Calculated properties

formula  case  theory  remark  width of a shear domain wall (Frenkel-Kontorova model) [nm]
an antiparallel bilayer of MgBr2 sliding from AbC AcB to AbC BaC stacking  sites lettered from the bottom, anions in capitals  LDA  the same calculation in r2SCAN+rVV10 missed its lab check  3.57